Calculated properties

- Zr5GeSb2 (I4/mcm): r2SCAN average net Bader charge per Zr atom 1.01 e, average net Bader charge per Ge atom -1.59 e, average net Bader charge per Sb atom -1.72 e
- Co2NiZn (#99): r2SCAN magnetic moment per atom 0.00 μ_B/atom
- Sr2CoN2 (#12): HSE06 calculated bandgap energy 1.87 eV
- AsSeI (#14): r²SCAN+rVV10 stiffness matrix element C11 26.9 GPa, stiffness matrix element C12 4.0 GPa, stiffness matrix element C13 11.8 GPa, stiffness matrix element C22 23.3 GPa, stiffness matrix element C23 11.9 GPa, stiffness matrix element C33 38.7 GPa
- AgAuZn3 (#62): r2SCAN Ag 4d projected DOS at the Fermi level (states/eV per Ag atom) 0.036, Au 5d projected DOS at the Fermi level (states/eV per Au atom) 0.059, Zn 3d projected DOS at the Fermi level (states/eV per Zn atom) 0.005
- CuZn2InSe4 (#121): r2SCAN linear pressure coefficient of E_g 57.5 meV/GPa, calculated volume deformation potential of the band gap a_V -3.65 eV, calculated volume deformation potential of the minimum direct band gap -3.65 eV, bulk modulus −V(∂P/∂V) 63.5 GPa
- Pt3As2 (Ibam): HSE06 calculated E_gap with SO coupling 0.00 eV
- Er3Rh3Ga8 (#71): r2SCAN plasma energy 3.09 eV, √⟨v_F²⟩ 3.49 ×10⁵ m/s, resistivity–mean free path product (ρλ) 20.2 ×10⁻¹⁶ Ω m², lowest free-carrier plasma energy 2.28 eV, max. plasma freq. 3.48 eV, best-axis ρλ 17.0 ×10⁻¹⁶ Ω m²
- CaSn3(P2O7)2 (#14): r²SCAN shifted to the HSE06 gap n(589 nm) at 5° from c 1.86, principal refractive index at 589 nm (axis close to the bc-plane normal) 2.06, refractive index along the b axis at 589 nm 2.26
- KSi2O3N (P6322): r2SCAN K 3p PDOS per atom integrated over occupied states 6.0, potassium 3p band centre (filled states only, valence band top at zero) -12.26 eV, Si 3p PDOS per atom integrated over occupied states 1.0, silicon 3p band centre (filled states only, valence band top at zero) -5.55 eV, O 2p PDOS per atom integrated over occupied states 5.2, oxygen 2p band centre (filled states only, valence band top at zero) -4.38 eV
- ordered RbYSe0.5S1.5 (#156): r²SCAN+rVV10 average atomic basin volume of rubidium from Bader analysis 27.5 Å³, average atomic basin volume of yttrium from Bader analysis 14.8 Å³, average atomic basin volume of selenium from Bader analysis 36.6 Å³, average atomic basin volume of sulfur from Bader analysis 33.4 Å³
- Ca2NiPdSn4 (#38): r2SCAN calculated bandgap energy 0.00 eV
- RhSe2 (Pnma): r2SCAN Rh 4d projected DOS at the Fermi level (states/eV per Rh atom) 0.15, Se 4p projected DOS at the Fermi level (states/eV per Se atom) 0.14
- TiMn (Pm-3m): r2SCAN plasma energy 4.98 eV, √⟨v_F²⟩ 3.91 ×10⁵ m/s, resistivity–mean free path product (ρλ) 8.23 ×10⁻¹⁶ Ω m², current spin polarization -54 %
- Sr2MgAg2 (P4/mbm): r2SCAN absorption cross section per unit volume of a small sphere in water from 400 to 700 nm 41 μm²/μm³, absorption cross section per unit volume of a small sphere in water from 700 to 1350 nm 4.7 μm²/μm³
- Hg5In4Cl4 (C2/m): r²SCAN+rVV10 density of states at the Fermi level with spin-orbit coupling 0.17 per eV per atom